Relaxed structures from a DFT study of F on O's site next to W on In's site in InGaZnO4 (P2/m)

They can include metastable forms and reference structures, such as a clean host or a free molecule. Learned potentials proposed many of the starting structures, and made any amorphous part.

A periodic cell (FGa24In23O95WZn24, charge +3, net moment 1 μB), relaxed in HSE06:
168
Lattice="-6.6269 -7.6318 8.5523 -6.6422 7.5823 -8.6074 -3.3892 -9.5682 -8.6349" pbc="T T T"
O -9.937 -1.964 -14.95
Ga -8.347 -2.936 -14.703
O -13.332 -5.755 -12.853
O -6.703 -5.766 -12.767
O -8.332 -2.937 -12.783
O -9.989 -0.072 -12.83
O -9.995 -5.749 -12.661
O -11.646 -2.932 -12.725
O -8.327 2.781 -12.651
In -9.991 -1.981 -11.762
In -11.668 -4.807 -11.671
In -8.355 -4.818 -11.624
In -6.682 -1.966 -11.619
In -8.359 0.868 -11.648
O -11.706 -6.739 -10.702
O -8.401 -1.043 -10.652
O -6.71 -3.881 -10.636
O -8.361 -6.721 -10.54
O -10.021 -3.82 -10.536
Ga -14.991 -6.782 -8.675
Zn -11.672 -6.728 -8.709
Zn -5.034 -6.729 -8.671
Zn -6.695 -3.861 -8.653
Zn -8.342 -0.99 -8.685
Ga -6.719 -9.582 -8.602
Ga -8.384 -6.722 -8.594
Ga -10.037 -3.864 -8.606
Ga -5.026 -1 -8.572
Ga -6.67 1.857 -8.556
Ga -8.315 4.706 -8.586
O -13.374 -7.75 -8.491
O -6.671 3.756 -8.509
Ga -13.327 -9.605 -8.443
O -6.767 -7.699 -8.399
O -8.436 -4.83 -8.397
O -9.985 -7.651 -8.313
O -11.619 -4.792 -8.301
O -4.975 -4.785 -8.296
O -10.132 -1.941 -8.299
O -6.649 -1.907 -8.272
O -8.29 0.939 -8.257
O -13.366 -9.628 -6.457
O -6.723 -9.627 -6.492
O -15.021 -6.801 -6.541
O -8.406 -6.74 -6.461
O -8.319 4.697 -6.498
O -9.964 -9.552 -6.376
O -4.937 -6.693 -6.371
O -13.278 -3.864 -6.374
O -10.059 -3.869 -6.402
O -3.389 -3.877 -6.444
O -6.618 -3.827 -6.354
O -5.05 -1.009 -6.433
O -6.71 1.877 -6.431
O -11.614 -6.683 -6.326
O -8.274 -0.957 -6.282
O -9.924 1.896 -6.276
O -4.913 4.768 -6.322
Ga -8.348 -10.527 -6.194
Ga -9.999 -7.669 -6.153
Ga -3.341 -7.672 -6.159
Ga -4.997 -4.799 -6.177
Ga -6.644 -1.944 -6.157
Zn -5.012 -10.521 -6.095
Zn -6.686 -7.667 -6.123
Ga -11.652 -4.809 -6.124
Zn -8.336 -4.81 -6.06
Zn -9.956 -1.949 -6.131
Ga -8.301 0.933 -6.135
Zn -11.642 -10.563 -6.04
Zn -13.32 -7.667 -6.042
Zn -3.363 -1.945 -6.04
Zn -4.991 0.935 -6.046
Zn -6.624 3.8 -5.999
O -11.772 -1.081 -5.744
O -8.365 -10.528 -4.246
O -10.001 -7.68 -4.206
O -11.675 -4.78 -4.161
O -5.021 -4.793 -4.227
O -6.654 -1.955 -4.211
O -8.332 0.907 -4.164
O -9.991 -13.399 -4.111
O -11.643 -10.536 -4.08
O -13.302 -7.687 -4.078
O -6.679 -7.64 -4.136
O -8.322 -4.776 -4.068
O -3.332 -1.922 -4.053
O -4.969 0.951 -4.057
O -10.049 -1.834 -4.001
O -11.556 0.781 -4.007
W -11.841 -1.127 -3.645
In -6.706 -9.572 -3.188
In -5.021 -6.69 -3.183
In -11.662 -12.45 -3.08
In -8.353 -12.414 -3.113
In -9.998 -9.578 -3.08
In -11.647 -6.741 -3.091
In -8.335 -6.717 -3.094
In -6.658 -3.859 -3.077
In -3.372 -3.853 -3.079
In -8.239 -0.997 -3.122
In -5.001 -0.977 -3.069
In -9.924 1.947 -3.14
In -13.352 -3.951 -3.005
In -9.976 -3.865 -3.037
In -1.764 -0.975 -2.967
In -6.623 1.897 -3.035
In -3.331 1.899 -3.041
O -11.699 -2.643 -2.311
O -11.684 -14.394 -2.11
O -6.71 -11.447 -2.092
O -8.324 -8.637 -2.089
O -5.019 -8.6 -2.076
O -10.015 -5.774 -2.083
O -3.411 -5.779 -2.069
O -5.03 -2.902 -2.072
O -6.67 -0.033 -2.07
O -8.319 -14.368 -2.039
O -9.991 -11.491 -1.986
O -11.647 -8.63 -1.961
O -13.307 -5.817 -1.953
O -6.639 -5.78 -1.96
O -8.322 -2.854 -2
O -1.704 -2.887 -1.935
F -9.901 0 -1.941
O -3.348 0.004 -1.917
Ga -5.01 -8.592 -0.254
Zn -11.618 -2.853 -0.177
Zn -13.212 -0.089 -0.204
Zn -6.68 -11.482 -0.116
Zn -8.339 -8.601 -0.114
Zn -9.978 -5.753 -0.086
Zn -3.342 -5.737 -0.105
Zn -5.001 -2.885 -0.086
Zn -6.635 -0.016 -0.074
Ga -9.999 -11.496 -0.043
Ga -6.68 -5.762 -0.031
Ga -8.337 -2.896 -0.03
O -8.388 -12.482 0.125
O -8.361 -1.01 0.14
O -1.677 -0.971 0.108
O -9.94 -15.322 0.152
O -10.035 -9.612 0.159
O -11.69 -6.747 0.195
O -6.728 -3.888 0.171
O -9.952 -3.798 0.156
O -5.062 -6.804 0.294
O -8.265 -6.676 0.301
O -3.283 -3.813 0.317
O -11.532 -0.957 0.254
O -4.932 -0.947 0.307
O -6.521 -9.473 0.372
O -8.366 -2.911 2.109
O -8.279 -8.571 2.231
O -6.685 -5.772 2.189
O -9.887 -5.689 2.247
O -4.928 -2.842 2.249
Ga -6.718 -9.585 2.335
Ga -3.302 -3.786 2.437
Zn -8.342 -12.456 2.52
Ga -8.293 -6.688 2.465
Zn -4.979 -6.653 2.467
Ga -9.945 -3.824 2.499
Zn -6.649 -3.82 2.533
O -6.769 -9.619 4.37
O -8.277 -6.731 4.426
In -6.632 -5.722 5.54
O -6.444 -7.823 6.292

A periodic cell (FGa24In23O95WZn24, charge +2, net moment 2 μB), relaxed in HSE06:
168
Lattice="-6.6269 -7.6318 8.5523 -6.6422 7.5823 -8.6074 -3.3892 -9.5682 -8.6349" pbc="T T T"
O -9.943 -1.958 -14.918
Ga -8.37 -2.943 -14.683
O -6.703 -5.763 -12.782
O -8.333 -2.931 -12.764
O -9.979 -0.064 -12.821
O -10.008 -5.753 -12.667
O -11.648 -2.928 -12.719
O -8.327 2.776 -12.656
In -11.675 -4.808 -11.667
In -9.993 -1.977 -11.749
In -8.36 -4.829 -11.636
In -6.688 -1.965 -11.586
In -8.353 0.881 -11.626
O -11.732 -6.761 -10.724
O -8.37 -6.737 -10.558
O -6.717 -3.891 -10.634
O -8.402 -1.038 -10.634
O -10.024 -3.831 -10.533
Ga -14.994 -6.78 -8.688
Zn -11.686 -6.751 -8.729
Zn -5.033 -6.734 -8.68
Zn -6.69 -3.876 -8.65
Zn -8.339 -0.997 -8.659
Ga -6.723 -9.585 -8.621
O -13.391 -7.793 -8.57
Ga -8.387 -6.736 -8.612
Ga -10.037 -3.88 -8.595
Ga -5.014 -0.998 -8.562
Ga -6.669 1.867 -8.569
Ga -8.319 4.711 -8.592
O -6.678 3.758 -8.457
Ga -13.364 -9.623 -8.388
O -6.766 -7.702 -8.408
O -8.427 -4.85 -8.415
O -9.99 -7.661 -8.335
O -11.63 -4.816 -8.318
O -4.968 -4.794 -8.295
O -10.124 -1.954 -8.302
O -6.632 -1.92 -8.284
O -8.282 0.944 -8.273
O -6.74 -9.62 -6.484
O -14.998 -6.807 -6.541
O -8.412 -6.758 -6.47
O -10.05 -3.905 -6.452
O -8.328 4.706 -6.488
O -13.375 -9.629 -6.436
O -9.983 -9.56 -6.386
O -11.626 -6.713 -6.356
O -4.94 -6.694 -6.356
O -13.262 -3.854 -6.363
O -3.387 -3.881 -6.442
O -6.614 -3.837 -6.364
O -5.037 -1.011 -6.446
O -6.708 1.868 -6.425
O -8.253 -0.958 -6.319
O -9.911 1.911 -6.302
O -4.923 4.773 -6.291
Ga -8.358 -10.521 -6.191
Ga -10.005 -7.679 -6.151
Ga -3.334 -7.667 -6.161
Ga -4.993 -4.803 -6.166
Ga -6.633 -1.949 -6.167
Zn -5.023 -10.514 -6.1
Zn -6.688 -7.668 -6.115
Ga -11.651 -4.828 -6.143
Zn -8.331 -4.826 -6.064
Zn -9.959 -1.968 -6.113
Ga -8.301 0.93 -6.145
Zn -4.99 0.935 -6.052
Zn -11.647 -10.559 -6
Zn -13.322 -7.67 -6
Zn -3.342 -1.944 -6.039
Zn -6.633 3.798 -6.019
O -11.718 -1.053 -5.717
O -6.697 -13.308 -4.253
O -8.374 -10.517 -4.24
O -10.001 -7.685 -4.203
O -11.657 -4.825 -4.198
O -5.012 -4.795 -4.218
O -6.624 -1.972 -4.227
O -8.343 0.898 -4.176
O -10.005 -13.369 -4.12
O -11.648 -10.523 -4.055
O -13.3 -7.692 -4.052
O -6.673 -7.642 -4.125
O -8.298 -4.805 -4.078
O -9.937 -1.937 -4.077
O -3.327 -1.926 -4.058
O -11.587 0.926 -4.078
O -4.975 0.943 -4.064
W -11.719 -1.059 -3.526
In -6.703 -9.572 -3.177
In -5.013 -6.691 -3.168
In -8.239 -1.035 -3.17
In -9.959 1.96 -3.184
In -11.669 -12.451 -3.079
In -8.361 -12.405 -3.106
In -9.996 -9.572 -3.058
In -11.643 -6.733 -3.078
In -8.327 -6.721 -3.075
In -13.332 -3.914 -3.056
In -9.974 -3.872 -3.084
In -6.651 -3.87 -3.069
In -3.357 -3.846 -3.064
In -4.99 -0.981 -3.071
In -6.641 1.884 -3.059
In -3.33 1.894 -3.058
In -1.722 -0.977 -3.007
O -11.675 -2.735 -2.267
F -10.162 -0.157 -2.158
O -11.688 -14.39 -2.115
O -6.713 -11.441 -2.079
O -8.317 -8.64 -2.071
O -5.016 -8.601 -2.06
O -10.005 -5.769 -2.082
O -3.409 -5.774 -2.055
O -5.026 -2.901 -2.07
O -6.693 -0.051 -2.096
O -8.338 -14.333 -2.03
O -9.995 -11.486 -1.975
O -13.299 -5.788 -1.962
O -8.305 -2.885 -1.997
O -11.641 -8.624 -1.949
O -6.63 -5.783 -1.945
O -1.712 -2.895 -1.921
O -3.336 -0.005 -1.932
Ga -5.005 -8.594 -0.228
Zn -11.623 -2.863 -0.227
Zn -13.23 -0.076 -0.239
Zn -6.678 -11.456 -0.089
Zn -8.305 -8.616 -0.081
Zn -9.979 -5.747 -0.088
Zn -3.346 -5.731 -0.083
Zn -5.006 -2.877 -0.086
Zn -6.655 -0.021 -0.1
Ga -9.994 -11.498 -0.032
Ga -6.679 -5.759 -0.006
Ga -8.343 -2.891 -0.048
O -8.381 -12.479 0.145
O -8.406 -0.994 0.063
O -1.689 -0.968 0.145
O -9.942 -15.314 0.194
O -10.021 -9.613 0.164
O -11.692 -6.742 0.187
O -6.732 -3.873 0.17
O -9.954 -3.793 0.212
O -5.056 -6.801 0.297
O -8.272 -6.68 0.292
O -3.292 -3.8 0.32
O -11.561 -0.968 0.275
O -4.945 -0.933 0.295
O -6.503 -9.471 0.413
O -6.699 -5.751 2.145
O -8.365 -2.878 2.103
O -8.256 -8.57 2.24
O -9.895 -5.687 2.236
O -4.935 -2.83 2.244
Ga -3.306 -3.777 2.431
Zn -8.328 -12.451 2.515
Ga -6.671 -9.563 2.45
Ga -8.296 -6.683 2.453
Zn -4.988 -6.651 2.49
Ga -9.947 -3.816 2.466
Zn -6.655 -3.808 2.527
O -6.751 -9.613 4.432
O -8.299 -6.703 4.395
In -6.639 -5.719 5.507
O -6.508 -7.762 6.337
